| Crystal | System | Method | Remark | Result |
|---|---|---|---|---|
| Ga2O3 (amorphous) | O atom (bonded to 3 Ga; 3.24 Å from the defect) at an O vacancy (charge 0; the missing O was bonded to 3 Ga; nearest metals Ga at 1.5 Å, Ga at 1.7 Å, Ga at 2.2 Å, Ga at 3.3 Å and Ga at 3.5 Å) | HSE06 on r2SCAN geometries | such values missed their lab check; a learned potential made the glass | ¹⁷O NMR quadrupolar coupling parameter C_Q 6.70 MHz |
| amorphous In-Ga-Zn oxide (In:Ga:Zn = 1:2:1) | O atom (bonded to 2 Ga and 1 Zn at 1.82 to 1.99 Å), defect-free, quenched sample 4 | LAK on r2SCAN geometries | such values missed their lab check; a learned potential made the glass | ¹⁷O NMR quadrupolar coupling parameter C_Q 4.35 MHz |
| amorphous InGaZnO4 with a low mass density of 5.53 g cm⁻³ | O atom (bonded to 2 Ga and 1 Zn at 1.82 to 1.96 Å), pristine, quenched model 8 | HSE06 on r2SCAN geometries | such values missed their lab check; a learned potential made the glass | ¹⁷O NMR quadrupolar coupling parameter C_Q 4.47 MHz |
| amorphous oxide with a metal composition of In:Ga:Zn = 1:3:6 | O atom (bonded to 1 Ga and 3 Zn at 1.92 to 2.28 Å), pristine, quenched model 2 | r²SCAN | such values missed their lab check; a learned potential made the glass; the sign means little, as η is near 1 | ¹⁷O NMR quadrupolar coupling parameter C_Q 3.63 MHz; EFG asymmetry parameter η 0.92 |
| amorphous oxide with a metal composition of In:Ga:Zn = 5:1:3 | O atom (bonded to 3 In and 1 Zn at 2.07 to 2.23 Å), pristine, quenched model 3 | r²SCAN | such values missed their lab check; a learned potential made the glass | ¹⁷O NMR quadrupolar coupling parameter C_Q 2.12 MHz; EFG asymmetry parameter η 0.69 |
| non-crystalline Ga-Zn oxide of metal composition Ga:Zn = 5:1 | O atom (bonded to 2 Ga and 1 Zn at 1.84 to 2.07 Å), pristine, quenched model 2 | r²SCAN | such values missed their lab check; a learned potential made the glass | ¹⁷O NMR quadrupolar coupling parameter C_Q 5.29 MHz; EFG asymmetry parameter η 0.07 |
| In2O3 (amorphous) | O atom (bonded to 4 In; 3.29 Å from the defect) at an O vacancy holding one H (charge +1; as H on metal; the missing O was bonded to 4 In; nearest metals In at 1.8 Å, In at 2.6 Å, In at 2.6 Å, In at 3.6 Å and In at 3.6 Å) | r²SCAN | such values missed their lab check; a learned potential made the glass; includes a lasting rearrangement of the glass | ¹⁷O NMR quadrupolar coupling parameter C_Q 2.17 MHz; EFG asymmetry parameter η 0.77 |
| amorphous In-Ga-Zn oxide (In:Ga:Zn = 2:1:2) | O atom (bonded to 3 In; 2.96 Å from the defect) at an O vacancy holding two H (charge 0; as two H on metals; the missing O was bonded to 3 In and 1 Ga; nearest metals Ga at 1.9 Å, In at 2.3 Å, In at 2.6 Å, In at 2.6 Å and Ga at 3.3 Å) | HSE06 on r2SCAN geometries | such values missed their lab check; a learned potential made the glass | ¹⁷O NMR quadrupolar coupling parameter C_Q 5.49 MHz |
| amorphous In-Ga-Zn oxide (In:Ga:Zn = 2:3:1) | O atom (bonded to 1 In, 1 Ga and 2 Zn; 3.90 Å from the defect) at an O vacancy holding two H (charge +2; as one H on metal and a hydroxyl; the missing O was bonded to 1 In and 2 Ga; nearest metals Ga at 2.0 Å, In at 2.0 Å, Ga at 2.5 Å, Zn at 3.5 Å and Ga at 3.5 Å) | HSE06 on r2SCAN geometries | such values missed their lab check; a learned potential made the glass | ¹⁷O NMR quadrupolar coupling parameter C_Q 2.82 MHz |
| non-crystalline In-Ga oxide of metal composition In:Ga = 1:2 | O atom (bonded to 1 In and 3 Ga; to 1 In and 2 Ga without the defect; 3.59 Å from the defect) at an O vacancy holding one H (charge -1; as H on metal; the missing O was bonded to 2 In and 2 Ga; nearest metals Ga at 1.9 Å, Ga at 2.4 Å, In at 2.5 Å, In at 2.6 Å and In at 2.7 Å) | r²SCAN | such values missed their lab check; a learned potential made the glass; metals trap two of the electrons, and in HSE06 such forms are almost never as stable as charge +1 | ¹⁷O NMR quadrupolar coupling parameter C_Q -2.26 MHz; EFG asymmetry parameter η 0.35 |
| amorphous oxide with a metal composition of In:Ga:Zn = 2:2:1 | O atom (of a hydroxyl; neighbours Ga at 1.96 Å (which has 5 O), In at 2.37 Å (5 O), In at 2.40 Å (6 O); H at 0.976 Å; 0.98 Å from the defect) at interstitial H (charge +1; as a hydroxyl; nearest metals Ga at 2.4 Å, In at 2.6 Å, In at 2.7 Å, In at 3.0 Å and Ga at 3.3 Å) | r²SCAN | such values missed their lab check; a learned potential made the glass; includes a lasting rearrangement of the glass | ¹⁷O NMR quadrupolar coupling parameter C_Q 5.42 MHz; EFG asymmetry parameter η 0.78 |
| amorphous In-Ga-Zn oxide (In:Ga:Zn = 4:1:1) | O atom (bonded to 1 In, 1 Ga and 1 Zn at 1.83 to 2.14 Å), defect-free, quenched sample 4 | HSE06 on r2SCAN geometries | such values missed their lab check; a learned potential made the glass | ¹⁷O NMR quadrupolar coupling parameter C_Q 5.07 MHz |
| non-crystalline In-Zn oxide of metal composition In:Zn = 1:1 | O atom (neighbours Zn at 2.00 Å (which has 4 O), Zn at 2.03 Å (4 O), Zn at 2.07 Å (4 O), In at 2.21 Å (6 O); 3.42 Å from the defect) at an O vacancy holding one H (charge +1; as H on metal; the missing O was bonded to 1 In and 3 Zn; nearest metals Zn at 1.9 Å, In at 1.9 Å, Zn at 2.1 Å, Zn at 2.6 Å and Zn at 3.3 Å) | HSE06 on r2SCAN geometries | such values missed their lab check; a learned potential made the glass | ¹⁷O NMR quadrupolar coupling parameter C_Q 2.90 MHz; EFG asymmetry parameter η 0.69 |
| amorphous oxide with a metal composition of In:Ga:Zn = 4:2:3 | O atom (bonded to 2 In and 1 Ga; 3.48 Å from the defect) at interstitial H (charge +1; as a hydroxyl; nearest metals Zn at 2.5 Å, In at 2.6 Å, In at 2.9 Å, In at 3.1 Å and Ga at 3.2 Å) | LAK on r2SCAN geometries | such values missed their lab check; a learned potential made the glass | ¹⁷O NMR quadrupolar coupling parameter C_Q -3.23 MHz |
| amorphous oxide with a metal composition of In:Ga:Zn = 1:3:2 | O atom (bonded to 2 Ga and 1 Zn; 3.71 Å from the defect) at interstitial H (charge +1; as a hydroxyl; nearest metals Ga at 2.4 Å, In at 2.7 Å, In at 2.7 Å, Ga at 3.0 Å and Zn at 3.3 Å) | LAK on r2SCAN geometries | such values missed their lab check; a learned potential made the glass | ¹⁷O NMR quadrupolar coupling parameter C_Q 5.05 MHz |
| amorphous oxide with a metal composition of In:Ga:Zn = 1:1:2 | O atom (bonded to 2 In, 1 Ga and 1 Zn at 1.85 to 2.47 Å), pristine, quenched model 3 | LAK on r2SCAN geometries | such values missed their lab check; a learned potential made the glass | ¹⁷O NMR quadrupolar coupling parameter C_Q 1.11 MHz |
| non-crystalline In-Zn oxide of metal composition In:Zn = 5:1 | O atom (bonded to 3 In and 1 Zn; 2.85 Å from the defect) at an O vacancy holding one H (charge +1; as H on metal; the missing O was bonded to 3 In and 1 Zn; nearest metals In at 2.0 Å, Zn at 2.5 Å, In at 2.6 Å, In at 2.8 Å and In at 3.0 Å) | r²SCAN | such values missed their lab check; a learned potential made the glass | ¹⁷O NMR quadrupolar coupling parameter C_Q 1.14 MHz; EFG asymmetry parameter η 0.73 |
| non-crystalline In-Zn oxide of metal composition In:Zn = 2:1 | O atom (bonded to 3 In at 2.03 to 2.13 Å), pristine, quenched model 1 | HSE06 on r2SCAN geometries | such values missed their lab check; a learned potential made the glass | ¹⁷O NMR quadrupolar coupling parameter C_Q 4.03 MHz |
| amorphous In-Ga-Zn oxide (In:Ga:Zn = 3:1:2) | O atom (of a hydroxyl; neighbours Zn at 2.01 Å (which has 5 O), Zn at 2.04 Å (4 O), Zn at 2.08 Å (5 O); H at 1.007 Å; 1.01 Å from the defect) at interstitial H (charge +1; as a hydroxyl; nearest metals Zn at 2.3 Å, Zn at 2.3 Å, Zn at 2.5 Å, In at 2.6 Å and In at 2.7 Å) | LAK on r2SCAN geometries | such values missed their lab check; a learned potential made the glass | ¹⁷O NMR quadrupolar coupling parameter C_Q -3.91 MHz; EFG asymmetry parameter η 0.73 |
| amorphous In-Ga-Zn oxide (In:Ga:Zn = 2:1:1) | O atom (bonded to 4 In; 2.77 Å from the defect) at an O vacancy (charge +2; the missing O was bonded to 1 In and 2 Ga; nearest metals Ga at 2.3 Å, In at 2.5 Å, Ga at 2.6 Å, In at 3.1 Å and In at 3.6 Å) | r²SCAN | such values missed their lab check; a learned potential made the glass | ¹⁷O NMR quadrupolar coupling parameter C_Q -1.85 MHz; EFG asymmetry parameter η 0.88 |
| non-crystalline Ga-Zn oxide of metal composition Ga:Zn = 1:5 | O atom (bonded to 4 Zn at 1.88 to 2.11 Å), pristine, quenched model 2 | LAK on r2SCAN geometries | such values missed their lab check; a learned potential made the glass; the sign means little, as η is near 1 | ¹⁷O NMR quadrupolar coupling parameter C_Q 1.98 MHz |
| amorphous In-Ga-Zn oxide (In:Ga:Zn = 1:1:4) | O atom (bonded to 1 Ga and 2 Zn; 3.66 Å from the defect) at interstitial H (charge -1; as a hydroxyl; nearest metals Ga at 2.5 Å, Zn at 2.7 Å, In at 2.8 Å, Ga at 3.4 Å and Zn at 3.6 Å) | HSE06 on r2SCAN geometries | such values missed their lab check; a learned potential made the glass; metals trap two of the electrons, and in HSE06 such forms are almost never as stable as charge +1; includes a lasting rearrangement of the glass | ¹⁷O NMR quadrupolar coupling parameter C_Q 5.49 MHz |
| non-crystalline In-Zn oxide of metal composition In:Zn = 1:5 | O atom (bonded to 4 Zn; 3.00 Å from the defect) at an O vacancy (charge 0; the missing O was bonded to 4 Zn; nearest metals Zn at 1.5 Å, Zn at 1.8 Å, Zn at 2.0 Å, Zn at 2.4 Å and Zn at 3.2 Å) | HSE06 on r2SCAN geometries | such values missed their lab check; a learned potential made the glass | ¹⁷O NMR quadrupolar coupling parameter C_Q 2.23 MHz |
| amorphous oxide with a metal composition of In:Ga:Zn = 3:1:1 | O atom (bonded to 2 In, 1 Ga and 1 Zn; 2.79 Å from the defect) at an O vacancy holding two H (charge 0; as two H on metals; the missing O was bonded to 2 In and 2 Zn; nearest metals Zn at 1.9 Å, In at 2.2 Å, Zn at 2.5 Å, In at 2.5 Å and Zn at 3.0 Å) | LAK on r2SCAN geometries | such values missed their lab check; a learned potential made the glass | ¹⁷O NMR quadrupolar coupling parameter C_Q 1.61 MHz |
| amorphous In-Ga oxide (In:Ga = 1:1) | O atom (bonded to 3 In and 1 Ga; to 2 In and 1 Ga without the defect; 2.51 Å from the defect) at an O vacancy holding two H (charge 0; as two H on metals; the missing O was bonded to 1 In and 2 Ga; nearest metals Ga at 1.9 Å, Ga at 2.0 Å, In at 2.2 Å, In at 3.2 Å and Ga at 3.2 Å) | r²SCAN | such values missed their lab check; a learned potential made the glass | ¹⁷O NMR quadrupolar coupling parameter C_Q 1.93 MHz; EFG asymmetry parameter η 0.89 |
| amorphous oxide with a metal composition of In:Ga:Zn = 3:2:1 | O atom (bonded to 4 In; 3.96 Å from the defect) at an O vacancy holding one H (charge -1; as H on metal; the missing O was bonded to 2 In, 1 Ga and 1 Zn; nearest metals Ga at 2.1 Å, In at 2.1 Å, Zn at 2.4 Å, In at 2.5 Å and In at 3.6 Å) | HSE06 on r2SCAN geometries | such values missed their lab check; a learned potential made the glass; metals trap two of the electrons, and in HSE06 such forms are almost never as stable as charge +1; includes a lasting rearrangement of the glass | ¹⁷O NMR quadrupolar coupling parameter C_Q -2.28 MHz |
| amorphous In-Ga-Zn oxide (In:Ga:Zn = 1:4:1) | O atom (bonded to 2 Ga and 1 Zn; 2.64 Å from the defect) at an O vacancy (charge +2; the missing O was bonded to 3 Ga; nearest metals Ga at 2.0 Å, Ga at 2.1 Å, Ga at 2.2 Å, Ga at 2.9 Å and Ga at 3.5 Å) | HSE06 on r2SCAN geometries | such values missed their lab check; a learned potential made the glass; includes a lasting rearrangement of the glass | ¹⁷O NMR quadrupolar coupling parameter C_Q 5.63 MHz |
| amorphous In-Ga oxide (In:Ga = 3:1) | O atom (bonded to 3 In at 2.05 to 2.13 Å), defect-free, quenched sample 4 | HSE06 on r2SCAN geometries | such values missed their lab check; a learned potential made the glass | ¹⁷O NMR quadrupolar coupling parameter C_Q 5.92 MHz |
| amorphous oxide with a metal composition of In:Ga:Zn = 5:1:6 | O atom (bonded to 2 In and 2 Zn; 2.63 Å from the defect) at interstitial H (charge -1; as H on metal; nearest metals Zn at 1.9 Å, In at 2.0 Å, In at 2.2 Å, Zn at 3.2 Å and Ga at 3.3 Å) | r²SCAN | such values missed their lab check; a learned potential made the glass; usually not the lowest form at this charge | ¹⁷O NMR quadrupolar coupling parameter C_Q -3.58 MHz; EFG asymmetry parameter η 0.83 |
| amorphous oxide with a metal composition of In:Ga:Zn = 2:1:3 | O atom (bonded to 1 In and 3 Zn; 3.16 Å from the defect) at an O vacancy (charge +2; the missing O was bonded to 1 In, 1 Ga and 2 Zn; nearest metals Zn at 1.8 Å, In at 2.1 Å, Zn at 2.5 Å, Ga at 2.7 Å and Zn at 3.1 Å) | r²SCAN | such values missed their lab check; a learned potential made the glass; includes a lasting rearrangement of the glass | ¹⁷O NMR quadrupolar coupling parameter C_Q 2.94 MHz; EFG asymmetry parameter η 0.89 |
| non-crystalline Ga-Zn oxide of metal composition Ga:Zn = 1:1 | O atom (bonded to 2 Ga and 1 Zn; 3.51 Å from the defect) at an O vacancy holding two H (charge +2; as one H on metal and a hydroxyl; the missing O was bonded to 2 Ga and 1 Zn; nearest metals Ga at 1.7 Å, Ga at 2.1 Å, Zn at 2.2 Å, Zn at 3.3 Å and Zn at 3.5 Å) | LAK on r2SCAN geometries | such values missed their lab check; a learned potential made the glass | ¹⁷O NMR quadrupolar coupling parameter C_Q 4.75 MHz |
| amorphous oxide with a metal composition of In:Ga:Zn = 10:1:1 | O atom (bonded to 3 In and 1 Zn; 3.36 Å from the defect) at interstitial H (charge -1; as a hydroxyl; nearest metals In at 2.6 Å, Ga at 2.7 Å, In at 2.7 Å, In at 3.1 Å and Zn at 3.2 Å) | HSE06 on r2SCAN geometries | such values missed their lab check; a learned potential made the glass; metals trap two of the electrons, and in HSE06 such forms are almost never as stable as charge +1; includes a lasting rearrangement of the glass | ¹⁷O NMR quadrupolar coupling parameter C_Q 2.84 MHz |